Computed values

DFT-r2SCAN run on monoclinic Ga2O3, H interstitial complexed with a C-on-O substitution, O site, CN = 3 (Ga), d_avg = 1.91 Å, M = 0 μB (q = +3), 1 μB (q = +2), metastable at q = +3 (remark: it has rearranged away from the named sites; one charge is never the lowest (negative U); one vibration describes it poorly; from an extrapolated curve; such values missed their lab check) finished: Huang Rhys factor (charge +2, from the geometry of charge +3) = 65